First-principles data

When a neutral S vacancy (site 5 of 5) in CdZn5S5Te (P3m1) (36-atom cell) is calculated with GGA-PBEsol, the calculated largest energy gap near the Fermi level is 0.257 eV and the calculated occupied-unoccupied gap is 0.257 eV.

When a neutral P vacancy (site 1 of 2) in NaYP2S6 (P-1) (40-atom cell, from the pure elements) is calculated with DFT-LDA (remark: doubtful: it includes the strain energy of another functional's geometry), the defect formation enthalpy ΔH_f is 3.25 eV.

When Mn3Fe3PtNi (P4mm) is calculated with GGA-PBEsol (remark: doubtful), the lattice constant a is 3.540 Å and the c-axis lattice parameter is 7.114 Å.

We ran MACE-MPA-0 (machine-learned potential) on CrGe₂O₈V (Imm2) and found that its polycrystalline shear wave velocity is 4.417 km/s and its elastic-constant Debye temperature T_D is 678.8 K.

When Ni_Cu (site 3 of 3) in AlCu₄Ge₃Sr₂ (C222) (1-in-12 replacement) is calculated with HSE12, the average DOS within approximately ±0.4 eV of the Fermi level is 0.328 states/eV per atom.

When Na substituting for Nb in C15 NbCr2 (Fd-3m) (1 in 8) is calculated with HSE, the substitution energy is 3.94 eV.

We ran HISS on a 2D sheet of phosphonium bromide (P4/nmm) (number of layers: 3) and found that its calculated energy gap is 5.03 eV.

When MnCu2O5 (C2/m) is calculated with HSE, the average DOS within approximately ±0.4 eV of the Fermi level is 0.240 states/eV per atom.

When a (0 0 1)-oriented BaLa₂O₆Sn surface (P2₁/c) (4.4-Å-thick slab) is calculated with HSE, the calculated smallest valence-to-conduction band gap at the same k-point is 3.156 eV.

When Bᵢ⁰ in MgNZr₃ (Pmmm) (relative to the pure elements, supercell of 30 atoms) is calculated with HSE (remark: doubtful: it includes the strain energy of another functional's geometry), the defect formation enthalpy ΔH_f is -0.61 eV.

We ran BEEF-vdW on Co₂P₂Ti (P3̄m1) and found that its average DOS within approximately ±0.2 eV of the Fermi level is 0.749 states/eV per atom.

When a (1 1 0)-oriented Br₆Cs₂Ge surface (Fm3̄m) (11.3-Å-thick slab) is calculated with GGA-PBEsol, the surface energy is 0.10 J m-2.

When Pd₂Se₃ (R3̄c) is calculated with r2SCAN+SOC, the average DOS within approximately ±0.4 eV of the Fermi level is 0.513 states/eV per atom.

We ran mTASK on a (1 0 1)-oriented Al₃Ru₂ surface (I4/mmm) (6.0-Å-thick slab) and found that its work function is 3.23 eV.

We ran MS0 on the (100) surface of PdAgO2 (C2/m) (17.2 Å film) and found that its conduction band minimum below the vacuum level is 3.90 eV.

We ran r²SCAN on Sr2Pd2Ga (C2/c) and found that its mean atomic volume is 24.0 Å³/atom.